Formula, System, Theory, Result
gaseous SiN, name: silicon mononitride, ωB97M-V without VV10//ωB97X-D3(BJ), dipole moment 3.07 D
gaseous GaH2(NMe2), -, PBE0-D3(BJ), dipole moment 0.69 D; HOMO energy -6.34 eV; calculated HOMO-LUMO gap 5.43 eV; zero-point energy 251.4 kJ/mol; standard entropy at 298 K 323 J/(mol K); harmonic wavenumber of the strongest infrared band 2010 cm-1